Simulation summary

Within r²SCAN, Ca₃As₄ [Ibam] is found to have a calculated minimum direct energy gap of 0.34 eV.
Within HSE06, RbNaCd3O4 [Cm] is found to have a calculated minimum direct energy gap of 1.78 eV.
K₂CuCrF₆ [Fm3̄m] was studied in r2SCAN+rVV10, where its calculated minimum direct energy gap equals 1.25 eV.
Within HSE06, BaCo2O4 [Cmc21] is found to have a calculated minimum direct energy gap of 2.86 eV and a calculated density of 4.99 g/cc.
Within HSE06, CsInBr2 [Amm2] is found to have a calculated minimum direct energy gap of 3.71 eV.
Within HSE06, LaSeS [P2₁/c] is found to have a calculated minimum direct energy gap of 1.59 eV.
K₂H₂S₃O₁₁ [C2] was studied in HSE06, where its calculated minimum direct energy gap equals 7.42 eV.
Within HSE06, Ag2S [R-3m] is found to have a calculated minimum direct energy gap of 2.07 eV. When Ag2S (P21/c) is measured, the band gap is 1.14 eV.
Pt₂C₂O₂Cl₃ [P1̄] was studied in r2SCAN+D4, where its calculated minimum direct energy gap equals 2.46 eV.
CaCuSc(CN2)3 [P63] was studied in r2SCANh, where its calculated minimum direct energy gap equals 2.92 eV and its calculated density equals 2.84 g/cc.
PbPtBr₆ [R3̄] was studied in HSE06, where its calculated minimum direct energy gap equals 2.32 eV.
calcite-type TiBO₃ was studied in HSE06, where its calculated minimum direct energy gap equals 2.66 eV.
Within GGA-PBE, Tl₂MnF₆ [P3̄m1] is found to have a calculated minimum direct energy gap of 2.47 eV.
alpha-PdCl₂ [Pnnm] was studied in HSE06, where its calculated minimum direct energy gap equals 2.80 eV.
Within HSE06, K₂Tl₈Se₅ [C2] is found to have a calculated minimum direct energy gap of 0.45 eV.
Sr₃P₂ [P3̄m1] was studied in LAK, where its calculated minimum direct energy gap equals 2.42 eV.